Task: estimate the PBEsol ΔSCF on r2SCAN+rVV10 geometries result for a surface Hf atom (bonded to 6 O, and to F of the adsorbate; 3.3 Å below the adsorbate-free surface's top heavy atom) beside intact adsorbed CH2F2 on amorphous HfO2 with 6.7 OH groups/nm² (surface coverage 0.84 nm⁻²) (remark: its lab check passed, but had no case like this; one small patch, and a learned potential made the glass; its calibration, in a metal, may not carry over; less sure for a transition metal in a compound).
Answer: core-level Hf 4f7/2 binding energy (from the vacuum level of the adsorbate-free surface, calibrated to one measured line) 20.51 eV